## Sn2Zn3O7 (space group Cmc21)
DFT (r2SCAN) results
zinc 3d occupation number per atom: 9.9
occupied Zn 3d band center relative to the valence band maximum: -4.30 eV
tin 5s occupation number per atom: 0.6
occupied Sn 5s band center relative to the valence band maximum: -6.60 eV
tin 5p occupation number per atom: 0.9
occupied Sn 5p band center relative to the valence band maximum: -4.11 eV

## NbGd3O7 (space group Pnma)
DFT (r2SCAN) results
oxygen 2p occupation number per atom: 4.9
occupied O 2p band center relative to the valence band maximum: -2.11 eV

## Rh2Ni5Cr (space group Pbam)
DFT (r2SCAN) results
chromium 3d occupation number per atom: 5.0
occupied Cr 3d band centre relative to EF: -2.64 eV
nickel 3d occupation number per atom: 8.8
occupied Ni 3d band centre relative to EF: -2.29 eV
rhodium 4d occupation number per atom: 8.4
occupied Rh 4d band centre relative to EF: -3.16 eV

## HfNiIrGa (space group I-4m2)
DFT (r2SCAN) results
hafnium 5d occupation number per atom: 3.1
occupied Hf 5d band centre relative to EF: -3.41 eV
nickel 3d occupation number per atom: 8.8
occupied Ni 3d band centre relative to EF: -2.25 eV
iridium 5d occupation number per atom: 8.0
occupied Ir 5d band centre relative to EF: -3.39 eV

## KCa2(HPO4)(H2PO4)3·2H2O (space group P1)
DFT (r2SCAN) results
oxygen 2p occupation number per atom: 5.1
occupied O 2p band center relative to the valence band maximum: -2.78 eV

## Ra2AmIrO6 (space group Fm-3m)
DFT (r2SCAN) results
oxygen 2p occupation number per atom: 5.0
occupied O 2p band centre relative to EF: -3.82 eV

## Pd6HfTe (space group P4/mmm)
DFT (r2SCAN) results
tellurium 5p occupation number per atom: 4.0
occupied Te 5p band centre relative to EF: -4.75 eV

## La3MgPt2AuIn2 (space group Amm2)
DFT (r2SCAN) results
gold 5d occupation number per atom: 9.6
occupied Au 5d band centre relative to EF: -5.07 eV
indium 5s occupation number per atom: 1.2
occupied In 5s band centre relative to EF: -5.53 eV
indium 5p occupation number per atom: 2.2
occupied In 5p band centre relative to EF: -2.34 eV

## BaCu2O2 (space group I41/amd)
DFT (r2SCAN) results
barium 5p occupation number per atom: 5.9
occupied Ba 5p band center relative to the valence band maximum: -12.48 eV
copper 3d occupation number per atom: 9.6
occupied Cu 3d band center relative to the valence band maximum: -1.74 eV
oxygen 2p occupation number per atom: 5.2
occupied O 2p band center relative to the valence band maximum: -3.86 eV

## pyrite-type nickel diarsenide
DFT (r2SCAN) results
nickel 3d occupation number per atom: 8.7
occupied Ni 3d band centre relative to EF: -2.58 eV
arsenic 4s occupation number per atom: 1.7
occupied As 4s band centre relative to EF: -10.94 eV
arsenic 4p occupation number per atom: 3.4
occupied As 4p band centre relative to EF: -3.52 eV

## C4H8AgNO3S2 (space group P21/c)
r²SCAN+rVV10 results
nitrogen 2p occupation number per atom: 1.8
occupied N 2p band center relative to the valence band maximum: -8.64 eV
hydrogen 1s occupation number per atom: 0.7
occupied H 1s band center relative to the valence band maximum: -6.23 eV
sulfur 3p occupation number per atom: 3.9
occupied S 3p band center relative to the valence band maximum: -3.90 eV

## TiMnFeSi (space group F-43m)
DFT (r2SCAN) results
titanium 3d occupation number per atom: 3.0
occupied Ti 3d band centre relative to EF: -2.30 eV
manganese 3d occupation number per atom: 6.1
occupied Mn 3d band centre relative to EF: -1.60 eV
iron 3d occupation number per atom: 7.0
occupied Fe 3d band centre relative to EF: -1.90 eV